DFT results

Sn2Te5(100) surface [C2/m, No. 12], 11.7 Å thin film / HISS / electron affinity 3.7 eV
SrNbNO2 [I4cm], (100) surface, 5.5 Å film / HSE06 hybrid DFT / electron affinity 1.4 eV